| Compound | Space group | Case | Functional | Remark | Phonon frequency at 50% thermal conductivity accumulation [THz] | Phonon mean free path ℓ at which the normalised accumulated κ is 50% [nm] |
|---|---|---|---|---|---|---|
| gallium antimonide (GaSb) | - | gallium vacancies, BTE-RTA, T = 300 K, q = -3, n$_{def}$ = 1e20 cm⁻³, carrier-phonon scattering not included | PBEsol (partly with r2SCAN force constants) + T-matrix and Boltzmann transport | the same calculation in r2SCAN missed its lab check on dopants that give free carriers; the defect's scattering is probably a little low; from a small supercell, whose images affect the defect strongly; the host's gap nearly or wholly closes in this functional; a lower structure may have been missed; this charge state may not be the stable one | 0.77 | 300 |
| gallium arsenide (GaAs) | - | Cl$_\text{i}$ center, BTE-RTA, T = 300 K, q = +1, n$_{def}$ = 1e20 cm⁻³, carrier-phonon scattering not included | r2SCAN + T-matrix and Boltzmann transport | this method missed its lab check on dopants that give free carriers; the defect's scattering is probably a little low; rough, as an atom is too loosely held to be harmonic | 1.7 | 97 |
| rhombohedral indium gallium zinc oxide (ZnInGaO$_{4}$) | R3m | Ag$_\text{Zn}$ center, modeled as ordered, q = +1 defects at 1E20/cm³, 300 K, single-mode relaxation-time approximation, no phonon scattering by electrons or holes | HSE06 (partly with r2SCAN force constants) + T-matrix and Boltzmann transport | the same calculation in r2SCAN missed its lab check on dopants that give free carriers; the defect's scattering is probably a little low; the real, disordered material conducts heat much less well | 1.3 | 190 |
| 4H-SiC | P63mc | Mn on C's site, 4H polytype, quasi-cubic (k) C site, charge +1, 2 unpaired electrons, Mn relaxed off the site, like an interstitial beside a vacancy, no free-carrier scattering, 1e20 defects/cm³, 300 K, relaxation-time approximation | HSE06 (partly with r2SCAN force constants) + T-matrix and Boltzmann transport | the same calculation in r2SCAN missed its lab check on dopants that give free carriers; the defect's scattering is probably a little low; leaves out scattering by the defect's spin or reorientation; from a small supercell, whose images affect the defect strongly | 2.4 | 2300 |
| aluminum nitride (AlN) | - | Pd$_\text{Al}$ center, BTE-RTA, T = 300 K, q = -3, n$_{def}$ = 1e20 cm⁻³, carrier-phonon scattering not included | HSE06 (partly with r2SCAN force constants) + T-matrix and Boltzmann transport | the same calculation in r2SCAN missed its lab check on dopants that give free carriers; the defect's scattering is probably a little low; from a small supercell, whose images affect the defect strongly; rough, as an atom is too loosely held to be harmonic | 4.5 | 110 |
| sapphire (aluminium oxide) | - | substitutional Bi impurity at the Al site, charge state +2, free-carrier scattering neglected, defect concentration 1 × 10²⁰ cm⁻³, T = 300 K, RTA | PBEsol (partly with r2SCAN force constants) + T-matrix and Boltzmann transport | the same calculation in r2SCAN missed its lab check on dopants that give free carriers; the defect's scattering is probably a little low; may not be converged in the phonon mesh | 5.4 | 24 |
| gallium phosphide (GaP) | - | C$_\text{i}$ center, q = +1, S = 1/2, n$_{def}$ = 1 × 10²⁰ cm⁻³, T = 300 K, RTA solution, no scattering by free electrons or holes | r2SCAN + T-matrix and Boltzmann transport | this method missed its lab check on dopants that give free carriers; the defect's scattering is probably a little low; leaves out scattering by the defect's spin or reorientation | 1.4 | 530 |
| zinc telluride (ZnTe) | - | N$_\text{Te}$ center, BTE-RTA, T = 300 K, q = -1, n$_{def}$ = 1e20 cm⁻³, carrier-phonon scattering not included | HSE06 (partly with r2SCAN force constants) + T-matrix and Boltzmann transport | the same calculation in r2SCAN missed its lab check on dopants that give free carriers; the defect's scattering is probably a little low | 0.89 | 390 |